First-principles data

WO3 (P-3m1)
functional: r²SCAN
density ρ: 6.74 g/cm^3
signed distance to the hull of all other phases (positive above): 7 meV per atom
cohesive energy: 6.43 eV per atom
lab value: WO3 (P21/c): cohesive energy = 2439.8 kJ/mol (standard enthalpy of atomisation at 298 K); WO3 (monoclinic, P21/c): density = 7.2 g/cm³

Mg2SiO4 (Fd-3m), (110) surface
functional: r²SCAN
surface energy γ: 1.9 J m-2